Formula & Space group & System & Method & Result \\
\hline
MnBeNaF$_5$ & C2/c, no. 15 & - & r²SCAN+U & calculated band gap 4.23 eV \\
gallium(III) selenide & P$\bar{3}$m1, no. 164 & orbitals: Ga Se & r²SCAN+rVV10 & exfoliation energy 19.2 meV/Å²; share of Ga s at the top of a free layer's filled states 0.00 %; share of Ga p at the top of a free layer's filled states 1 %; share of Se s at the top of a free layer's filled states 0.00 %; share of Se p at the top of a free layer's filled states 97 %; share of Ga s at the bottom of a free layer's empty states 36 % \\
AlPm$_3$ & P6$_3$/mmc, no. 194 & - & r2SCAN & shear modulus 26 GPa; Young's modulus 65 GPa \\
Pt$_8$Co & I4/mmm, no. 139 & - & r2SCAN & formation energy -0.08 eV/atom \\
Zn$_2$GeS$_4$ & I$\bar{4}$2m, no. 121 & - & r2SCAN & electronic permittivity by r2SCAN 5.45 \\
AsTeSe$_4$ & C2/m, no. 12 & - & r²SCAN+D3 & magnetic moment 0.00 μB/atom \\
Ga$_3$CuAs$_2$Te$_2$ & P$\bar{4}$m2, no. 115 & (0 0 1) facet & HSE06, as a correction to r²SCAN+rVV10 & ionisation energy by HSE06 4.78 eV; electron affinity by HSE06 3.70 eV \\
Sn$_3$Ti$_2$ & Fmmm, no. 69 & - & r2SCAN & density 7.02 g/cm³; energy above competing phases 253 meV/atom; cohesive energy 3.88 eV/atom; states at Fermi level 0.43 per eV per atom \\